compound & symmetry & theory & enthalpy of formation [eV/atom] \\
\hline
β-cuprous thiocyanate & P6₃mc, hexagonal & HSE & 0.13 \\